DFT results

* YbAg5 in F-43m: DFT (r2SCAN) G-modulus 26 GPa, elastic modulus 70.6 GPa
* moissanite-6H (carborundum): r2SCAN+rVV10 electron density-of-states effective mass 1.87 m_0, minimum directional electron effective mass 0.36 m_0, electron effective mass in the heaviest direction 2.01 m_0, energy of the next band above the CBM at the same k-point, relative to the CBM 0.22 eV, hole density-of-states effective mass 2.34 m_0, smallest principal effective mass of holes 1.16 m_0 [measured: electron mass 0.61 m_e (6H), hole mass 1 m_e (6H)]
* cubic Li5Pt4Bi4 in P-43m: r2SCAN+rVV10 V/N 20 Å3/atom
* rhombohedral lunar caustic (AgNO3) in R3c: r2SCAN+D4 magnetic moment 0.0 Bohr magnetons per atom
* monoclinic vanadium dioxide fluoride (VO2F) in Cc: DFT (r2SCAN) largest squared coupling factor of the longitudinal thickness mode 53.0 %, piezoelectric charge coefficient d_33 along the direction of its maximum 53.3 pC/N, e_33,max 2.16 C/m2, maximum longitudinal piezoelectric voltage coefficient 305.4 mV m/N, hydrostatic piezoelectric charge coefficient 41.8 pC/N, maximum shear-mode piezoelectric charge coefficient 77.9 pC/N
* YGeI in P-3m1: r2SCAN+rVV10 magnetic moment 0.0 Bohr magnetons per atom
* trigonal lithium calcium aluminium fluoride (LiCaAlF6) in P-31c: DFT (r2SCAN) ε_elec from r2SCAN 2.00
* monoclinic Li4Cu2NiO5 in C2/m: DFT (r2SCAN) density ρ 4.61 g/cc, E_hull (compound itself excluded from the hull) 82 meV atom⁻¹, E_coh per atom 4.14 eV/atom